First-principles data

## Ta₁₁Cr [Cmmm, No. 65]
SOGGA results
near-Fermi-level density of states (DOS, window half-width ≈ 0.4 eV): 1.266 states/eV per atom

## MgPb3Se2Te2 [Cmmm]
PBEsol results
computed VBM–CBM gap: 0.2 eV

## C₁₂H₆N₂O₂S₂ [P2₁/c, No. 14], at 2 gigapascals
rSCAN results
computed VBM–CBM gap: 1.0 eV

## InGaPSb [P222₁, No. 17], constrained to the InAlPSb lattice
r²SCAN results
remark: doubtful: the gap is so narrow that the bands may be crossed or inverted
computed VBM–CBM gap: 0.1 eV

## Mo₂Cu₃Ni₃ [P6̄m2, No. 187]
TPSS results
near-Fermi-level density of states (DOS, window half-width ≈ 0.2 eV): 1.294 states/eV per atom

## SiN2 [Pa-3], -1.2% uniaxial strain along [001]
HSE06 results
density ρ: 4.353 g/cm^3
average nearest-neighbor distance: 1.589 angstrom
min. N–1NN distance: 1.452 angstrom
d_max from N to its first coordination shell: 1.452 angstrom
mean lateral strain ε_lat: 0.188 %

## Sr₂Cu₂CdGe₃ [Amm2, No. 38]
PBEsol results
remark: without LO-TO splitting
highest phonon wavenumber at q = 0 (without LO–TO splitting): 205 cm-1

## PdPtFe6 [P-6m2]
EAM (force field) results
VRH shear modulus G: 38.28 GPa
Hill-averaged Young's modulus: 105.5 GPa
elastic stiffness c11: 201.6 GPa
elastic stiffness c12: 144.5 GPa
elastic stiffness c13: 93.97 GPa
elastic stiffness c33: 234.3 GPa